DFT results

L12 NbIr3(111)/rhombohedral Pt3Te4(0001) by r2SCAN+rVV10 → work of separation 1.89 J/m2, smallest cross-interface atomic separation 2.59 Å, work function of NbIr3 minus that of Pt3Te4 0.686 eV
hexagonal AlN(10-10)/tetragonal ZrO2(001), fit 2 by r2SCAN+rVV10 → work of separation 2.28 J/m2, smallest cross-interface atomic separation 1.78 Å, interface dipole Δ -0.492 eV